Simulation summary

DFT-PBEsol run on Ga6N5P (P3m1) finished: mean atomic volume = 12.6 Å^3/atom
r2SCAN+rVV10 run on CuSn3O4 (copper tin oxide) (Fmm2) (remark: doubtful) finished: me* = 1.55 m_e
PET-OMAD-S (machine-learned potential) run on Sn3SeTe2 (P-3m1), (0001) biaxial strain, ε = +1.2% finished: mean atomic volume = 29.6 Å^3/atom
DFT-PBE run on ScIn2N3 (Cmc21), +1% uniaxial strain along [001] finished: calculated band gap = 1.48 eV
DFT-PBE run on intermetallic La2CrCo2Ga5 (Ibam) finished: mean atomic volume = 18.6 Å^3/atom
DFT-r2SCAN run on Zn2SSe (P3m1), +0.75% biaxial strain in the (0001) plane finished: lattice parameter a = 3.932 angstrom, unit-cell parameter c = 6.384 angstrom, density = 4.698 g/cm³, average distance from each atom to its closest neighbor = 2.371 angstrom, minimum first-shell distance around Zn = 2.336 angstrom, largest Zn–ligand distance in the first coordination shell = 2.459 angstrom
DFT (LDA) run on Au2ZnSnSe4 (gold zinc tin selenide) (Ama2) finished: calculated band gap = 0.00 eV
PBE+D3 run on LiAgF4 (P21/c), at 5 GPa (remark: doubtful) finished: hole effective mass mh* harmonically averaged over directions = 5.430 m_e
DFT (LDA) run on ZnCdO2 (zinc cadmium oxide) (P4/mmm), (100) biaxial strain, ε = +1.2% finished: density of electronic states g(E) within roughly 0.2 eV on either side of the Fermi level = 0.109 states/eV per atom, strain energy = 2.694 meV/atom, average of the two in-plane principal stresses (tension taken as positive) = 3.193 GPa
GW (G0W0 from PBE) run on titania-II finished: calculated lowest direct band-gap energy E_dir = 4.212 eV [measured: TiO2 (anatase, I41/amd): smallest direct gap 3.5 eV]
DFT-PBE run on Re2S3Te (P3m1) finished: net magnetization = 0.07 μB/atom
PBE+rVV10L run on TaV2WCN3 (P3m1) (remark: doubtful: it includes the strain energy of another functional's geometry) finished: heat of formation = -0.73 eV per atom
DFT-r2SCAN run on intermetallic RhCo4Ag (P-6), (10-10) biaxial strain, ε = +4.5% finished: net magnetization = 1.46 μB/atom
DFT-PBEsol run on La2TiO5 (Pnma), -1% biaxial strain in the (001) plane finished: largest La–ligand distance in the first coordination shell = 2.552 angstrom, perpendicular strain ε⊥ along the (001) normal = 1.340 %
PBEsol+D3 run on β-quartz beryllium fluoride (remark: doubtful) finished: hole effective mass mh* harmonically averaged over directions = 5.044 m_e
DFT-r2SCAN run on intermetallic TaTiW2 (Pmmm) finished: lattice parameter a = 3.188 angstrom, cell parameter along the b axis = 4.510 angstrom, unit-cell parameter c = 4.577 angstrom, density = 15.05 g/cm³, average distance from each atom to its closest neighbor = 2.762 angstrom
LAK run on intermetallic CuCd (Pm-3m) finished: density of electronic states g(E) within roughly 0.2 eV on either side of the Fermi level = 0.261 states/eV per atom, mean Fermi speed = 14.37 10⁵ m/s
CHGNet 0.3.0+D3(BJ) (machine-learned potential) run on K10N3I (P-6m2) finished: mean atomic volume = 35.0 Å^3/atom
revTPSS run on SiGe (P6_3/mmc) finished: calculated band gap = 0.00 eV [measured: Si0.5Ge0.5 (alloy, amorphous): optical gap 1.43 eV (film, hydrogenated a-Si,Ge:H, about 50 at.% Ge, magnetron sputtered, Tauc plot)]
DFT-r2SCAN run on Cu2PbGeS4 (I-4), +2.4% biaxial strain in the (001) plane (remark: without LO-TO splitting) finished: highest phonon wavenumber at q = 0 (without LO–TO splitting) = 336 cm^-1
HSE06@PBE run on Pb3SSe2 (P-3m1) finished: calculated band gap = 0.57 eV
DFT-PBEsol run on MoV3O8 (molybdenum vanadium oxide) (C2/m), (001) biaxial strain, ε∥ = +1.5%, ε⊥ = 0 finished: net magnetization = 0.35 μB/atom
PBEsol+D3 run on AlN (Fm-3m), +2% uniaxial strain along [111] finished: strain energy = 6.926 meV/atom, uniaxial stress (tension positive) = 13.31 GPa
DFT-HSE06 run on YScSi2O7 (C2), +1% uniaxial strain parallel to [100] finished: calculated lowest direct band-gap energy E_dir = 6.765 eV